DFT results

When Cs3Ba2Mg3I13 (space group P63/m) is calculated with HSE, the theoretical band gap is 4.74 eV.
We ran HSE on LiAgSn2F10·2H2O (space group P1) and found that its theoretical band gap is 4.36 eV.
When MoS3 (space group C2) is calculated with r²SCAN+rVV10, the theoretical band gap is 1.11 eV.
When MoNi₃As₃ (space group Pmm2) is calculated with r²SCAN+rVV10, the theoretical band gap is 0.00 eV.
When InTi3N5 (space group P-1) is calculated with r²SCAN, the theoretical band gap is 0.97 eV.
When Mn3OsIr8B4 (space group R3m) is calculated with r²SCAN, the theoretical band gap is 0.00 eV.
When CuIn₃Si₂ (space group P1) is calculated with r²SCAN, the theoretical band gap is 0.00 eV.
Experiment gives NaSbO3 (R-3) a band gap of 3.6 eV (ilmenite). We ran DD-RSH-CAM with spin-orbit coupling on ilmenite NaSbO3 (space group R-3) and found that its theoretical band gap is 6.81 eV.
When ZrSi₂N₄ (space group P-3m1) is calculated with HSE, the theoretical band gap is 1.95 eV.
When NaFeO₃ (space group R-3c) is calculated with HSE, the theoretical band gap is 0.00 eV.
When La₃CuO₅ (space group P-1) is calculated with r²SCAN, the theoretical band gap is 2.68 eV.
We ran r²SCAN on Cu5O4F (space group P6/mmm) and found that its theoretical band gap is 0.00 eV.
We ran HSE on Al4Ge3SiSe4 (space group Pm) and found that its theoretical band gap is 1.26 eV.
When ScS₂ (space group P2/c) is calculated with r²SCAN+rVV10, the theoretical band gap is 0.78 eV.
In experiments on CuAl (body-centered orthorhombic), the band gap is 0 eV (metallic, no gap). We ran r²SCAN on CuAl (space group C2/m) and found that its theoretical band gap is 0.00 eV.
When Na₂CdSiO₄ (space group Pc) is calculated with GW (G₀W₀@HSE06), the theoretical band gap is 5.91 eV.